AM05 run on K (Im-3m), at 2 GPa finished: electronic DOS in a window of about ±0.2 eV centered on the Fermi energy = 0.682 states/eV per atom, mean Fermi velocity ⟨vF⟩ = 8.213 10⁵ m/s, polarization-averaged intraband plasma energy = 4.610 eV, ρ0λ averaged over transport directions = 18.38 10⁻¹⁶ Ω m² [measured: K (bcc, Im-3m) at ambient pressure: plasma energy = 3.72 eV (optical)]